{"compound": "clean (001)-oriented monoclinic HfO2 surface", "system": "Cl atom (bonded to B, and to 2 Hf of the surface; one of 2 alike) of intact adsorbed BCl3, coverage 0.95 per nm²", "method": "r²SCAN+rVV10", "remark": "the surface is metastable, as it has a lower form; at best metastable, as a reacted form is lower; a bond of the surface opens", "interatomic distance between bonded Cl and B atoms [Å]": 1.97, "smallest r(Cl–Hf) to a substrate atom [Å]": 2.72, "longest Cl–Hf bond length to the surface [Å]": 3.09, "height above the topmost non-hydrogen atom of the adsorbate-free surface [Å]": 1.2}